First-principles data

- chromium monoselenide(112̄0) surface in P6₃/mmc, No. 194, film 3.7 angstroms in thickness: DFT-PBEsol (remark: not the ground state) mean nearest-neighbour distance 2.442 angstrom, height difference between the highest and lowest nuclei in the film 2.317 angstrom, shortest interatomic distance 2.442 angstrom
- Al5BN6 in P-62m: rVV10 mean atomic volume 12.2 A^3/atom
- In3GaSe4 in I422: AM05 (remark: doubtful: it includes the strain energy of another functional's geometry) mixing enthalpy with respect to I4/mcm InSe and I4/mcm GaSe 36.26 meV atom⁻¹
- SnGe₂Si₅ in R3m, No. 160, Ga substitutional on Sn (GaSn), 1 of 4 replaced: DFT-PBE (remark: doubtful) unit-cell parameter c 39.51 angstrom, mean distance between the dopant and its 4 nearest neighbours 2.426 angstrom
- Sc₃In₂N₅ in R3̄m, No. 166, neutral In-site vacancy (VIn), 30-atom host supercell: DFT-PBE average nearest-neighbor outward relaxation at the defect site 0.125 angstrom, maximum atomic displacement in the host lattice 0.132 angstrom
- Pb₂SeS in C2/m, No. 12: DFT-PBEsol unit-cell edge length a 7.353 angstrom, unit-cell edge length b 4.246 angstrom, unit-cell parameter c 7.353 angstrom, crystal density 8.063 g/cm³, mean nearest-neighbour distance 2.983 angstrom, average nearest-neighbor distance around Se (CN = 6) 3.042 angstrom
- TaNb₃AsP₃(010) surface in Cm, No. 8, film 6.7 angstroms in thickness: DFT-PBE surface formation energy 2.46 J/m2
- Cd₂MgSeTe₂(112̄0) surface in P3m1, No. 156, film 4.5 angstroms in thickness: PET-OMat-S (machine-learned potential) surface formation energy 0.20 J/m2
- TiTaC₂(112̄0) surface in R3̄m, No. 166, film 7.7 angstroms in thickness: PET-OMAD-S (machine-learned potential) surface formation energy 3.85 J/m2
- Fe₂Pt₂NiPd in P1, No. 1: DFT-r2SCAN (remark: doubtful: it includes the strain energy of another functional's geometry) E_form -0.20 eV per atom
- SrAuAs in Cmcm, No. 63, Te substitutional on As (TeAs), (101̄0) biaxial strain ε∥ = +3% (ordered-cell indexing), 1 of 8 sublattice sites: PBE+D3(BJ)-ATM (remark: doubtful: it includes the strain energy of another functional's geometry) substitution energy 0.10 eV
- HfGeSi₄N₈ in Pm, No. 6: DFT (LDA) E_form -1.24 eV per atom
- Bi₃SbSeTe₅ in Cm, No. 8: DFT-PBEsol minimum optical phonon frequency ω_min at the Γ point (imaginary modes negative) 34.01 cm⁻¹
- vacancy-ordered double perovskite cesium chlorostannate(111) surface, film 6.2 angstroms in thickness: PBEsol+D3(BJ) valence band maximum below the vacuum level 6.78 eV
- Se₂S in C2, No. 5: HSE06@PBE calculated energy band gap 1.59 eV
- Sn₃SeTe₂(101̄0) surface in P3̄m1, No. 164, film 11.3 angstroms in thickness: DFT (LDA) electron affinity (EA) 4.52 eV
- MgCdSe₂(112̄0) surface in P3m1, No. 156, film 4.3 angstroms in thickness: DFT (LDA) (remark: doubtful: it includes the strain energy of another functional's geometry) surface formation energy 0.40 J/m2
- PbSiGe₂(112̄0) surface in R3m, No. 160, film 6.3 angstroms in thickness: RPBE (remark: doubtful: it includes the strain energy of another functional's geometry) surface formation energy 0.35 J/m2
- Al3GaP4 in Cm, (010) surface, 3.9 Å film: DFT-PBE (remark: doubtful: it includes the strain energy of another functional's geometry) surface formation energy 0.66 J/m2
- IrCS₄(010) surface in P2₁/c, No. 14, film 8.5 angstroms in thickness: WC electronic density of states near the Fermi level (within about 0.2 eV) 0.322 states/eV per atom
- GeSb₂Se₂Te₂ in R3m, No. 160, neutral Sb-site vacancy (VSb) (next to 3 Se and 3 Te), 28-atom host supercell: rev-vdW-DF2 average nearest-neighbor outward relaxation at the defect site -0.039 angstrom, maximum atomic displacement in the host lattice 0.189 angstrom
- Ca₆N₂BiSb in Fm3̄m, No. 225: PET-OMAD-S+D3(BJ) (machine-learned potential) Hill shear modulus 59.02 GPa, Young's modulus E in the Hill approximation 135.8 GPa, highest zone-center phonon frequency of the computed cell 459.0 cm⁻¹, mixing enthalpy with respect to Pm3̄m Ca₃NBi and Pm3̄m Ca₃NSb 0.835 meV atom⁻¹, Poisson's ratio (Voigt–Reuss–Hill average) 0.151, polycrystalline longitudinal sound velocity 5.555 km/s
- SnSi₄C₅ in I4̄, No. 82, B substitutional on C (BC) (next to 4 Si), 1 of 20 replaced: DFT-PBE calculated largest spacing between adjacent energy levels near the Fermi level 1.394 eV, calculated highest occupied to lowest unoccupied eigenvalue gap 0.000 eV
- NaCoO2 in Pmmn, (010) surface, 6.5 Å film: DFT-PBEsol work function Φ 3.79 eV
- Cs₂Au₂I₅Cl in I4mm, No. 107: DFT-r2SCAN hole effective mass mh* harmonically averaged over directions 0.155 mₑ
- Ba2ZnBiSb in Ima2: HSE06+D3(BJ) (remark: doubtful: it includes the strain energy of another functional's geometry) mixing enthalpy with respect to Ibam Ba₂ZnBi₂ and Ibam Ba₂ZnSb₂ 1.737 meV atom⁻¹
- La₆In₂CO in P4/mmm, No. 123, Ba substitutional on La (BaLa) (next to 2 C), doped with 3.33% barium: DFT-PBE unit-cell edge length a 5.191 angstrom, unit-cell parameter c 10.35 angstrom, mean distance between the dopant and its 2 nearest neighbours 2.826 angstrom, ΔV_atom/V_atom 0.735 %
- MnBiSbTe₄, Si substitutional on Sb (SiSb) in a sheet, 1 of 4 replaced: DFT-PBEsol net magnetic moment of the simulation cell (spin only) 19 μB, maximum atom-resolved spin moment 4.067 μB
- InGaNAs in P3m1: PET-OMAD-S (machine-learned potential) compression modulus 88 GPa
- WMoGeSi₃ in Amm2, No. 38: PET-OMAD-S (machine-learned potential) mean atomic volume 13.7 A^3/atom
- Ge₂CO₂ in I4̄m2, No. 119, two-dimensional (2D) nanosheet, 5-layer stack: PBE+D3(BJ) energy of cleavage 0.39 J/m2
- SnGeBi₄Se₈, Pb substitutional on Bi (PbBi) (site 3 of 4) in a sheet, doped with 25% lead: revTPSS calculated largest spacing between adjacent energy levels near the Fermi level 0.392 eV, calculated highest occupied to lowest unoccupied eigenvalue gap 0.000 eV